| formula | symmetry | system | method | remark | result |
|---|---|---|---|---|---|
| zinc- and silicon-codoped wurtzite GaN, with 16.7% and 16.7% of cation sites occupied, respectively | - | (0001) film, in-plane biaxial strain -2%, a single quasi-random Ga₃₂Zn₈Si₈N₄₈ configuration | r2SCAN+rVV10 | - | mass per unit volume 5.915 g/cm³; effective polar optical phonon frequency in the plane normal to c 584 cm^-1; effective polar phonon frequency parallel to c 556 cm^-1 |
| monoclinic HfO₂ (P21/c) alloyed with Ce at 6.25% of the metal sites | - | εxx = εyy = +3% referred to the polar phase's (001) plane, this phase's own lowest-energy orientation, one SQS realization, Hf₃₀Ce₂O₆₄ | r2SCAN+rVV10 | - | mass per unit volume 9.769 g/cm³; effective frequency of the polar phonons 329 cm^-1 |
| monoclinic Hf₀.₂₅Zr₀.₇₅O₂ (P21/c) alloyed with Ce at 3.12% of the metal sites | - | σ = 0, single SQS configuration, Zr₂₄Hf₇CeO₆₄ | r2SCAN+rVV10 | - | mass per unit volume 6.808 g/cm³; effective frequency of the polar phonons 344 cm^-1 |
| w-AlN:Lu with Lu at 33.3% of cation sites | - | (0001) film, in-plane biaxial strain -2%, a single quasi-random Al₃₂Lu₁₆N₄₈ configuration | r2SCAN+rVV10 | - | mass per unit volume 6.300 g/cm³; effective polar optical phonon frequency in the plane normal to c 599 cm^-1; effective polar phonon frequency parallel to c 520 cm^-1 |
| bulk solid Mn(CO)₅H | - | molecular solid, space group: C2/c, formula units per primitive cell: 4 | rev-vdW-DF2 | - | volumetric mass density 1.819 g/cm³; lattice parameter along the unique axis 6.219 Å; lowest optical phonon frequency at Γ 21 cm^-1 |
| Hf₀.₅Zr₀.₅O₂:Ca (3.12 cat%) in the monoclinic P21/c phase with compensating V_O on 1.56% of sites | - | εxx = εyy = -2% referred to the polar phase's (001) plane, this phase's own lowest-energy orientation, one SQS realization, Zr₁₆Hf₁₅CaO₆₃ | r2SCAN+rVV10 | - | mass per unit volume 7.961 g/cm³; effective frequency of the polar phonons 364 cm^-1 |
| t-Hf₀.₅Zr₀.₅O₂:Yb (P42/nmc) with 12.5% Yb on the cation sublattice and 3.12% charge-compensating V_O on the O sublattice | - | σ = 0, single SQS configuration, Hf₁₄Zr₁₄Yb₄O₆₂ | r2SCAN+rVV10 | the tetragonal cell is distorted, and is tetragonal only on average | mass per unit volume 8.487 g/cm³; effective frequency of the polar phonons 245 cm^-1 |
| RhAl | Pm3̄m | randomly distributed Rh vacancies, 2.8 defects per 100 lattice sites, i.e. 6% of the Rh sublattice | DFT (PBEsol) | - | mass per unit volume 7.90 g/cm³; (V − V_perfect)/V_perfect at equal number of lattice sites (uncertainty ≥ 0.5 pp) -0.6 % |